Simulation summary

Q: What does r2SCAN give for Ta$_3$Nb$_5$N$_8$ (#156)?
A: The heat of formation is -1.4 eV atom⁻¹.

Q: What does LDA give for LaSc$_2$Ga$_2$ (#139) (remark: doubtful: it includes the strain energy of another functional's geometry)?
A: The heat of formation is -0.5 eV atom⁻¹.

Q: What does r²SCAN+rVV10 give for WRh$_8$ (#139) (remark: doubtful: it includes the strain energy of another functional's geometry)?
A: The heat of formation is -0.1 eV atom⁻¹.

Q: What does PET-OMat-S (machine-learned potential) give for Co6Ga5Ge (Cmmm)?
A: The heat of formation is -0.2 eV atom⁻¹.

Task: estimate the vdW-DF-cx result for HfTa$_4$CN$_3$ (#8) (remark: doubtful: it includes the strain energy of another functional's geometry).
Answer: heat of formation -1.2 eV atom⁻¹

Q: What does r2SCAN give for Be$_2$Pb$_2$PAs$_3$ (#5)?
A: The heat of formation is -0.1 eV atom⁻¹.

Task: estimate the PET-MAD-S 1.6+D3(BJ) (machine-learned potential) result for In$_3$GaP$_2$Sb$_2$ (#38).
Answer: heat of formation -0.2 eV atom⁻¹

Q: What does MS-PBEl give for Sn$_2$HfF$_8$ (#12) (remark: doubtful: it includes the strain energy of another functional's geometry)?
A: The heat of formation is -2.8 eV atom⁻¹.

Task: estimate the PET-OMat-S (machine-learned potential) result for NdRh2P2 (P4/nmm).
Answer: heat of formation -1.1 eV atom⁻¹

Q: What does rev-vdW-DF2 give for Zr$_4$O$_4$TeS$_3$ (#8)?
A: The heat of formation is -2.5 eV atom⁻¹.

Q: What does LDA give for TiSnS$_3$Se (#6) (remark: doubtful: it includes the strain energy of another functional's geometry)?
A: The heat of formation is -0.9 eV atom⁻¹.

Q: What does PET-OMAD-S (machine-learned potential) give for In$_2$GaTe$_2$Se (#44)?
A: The heat of formation is -0.3 eV atom⁻¹.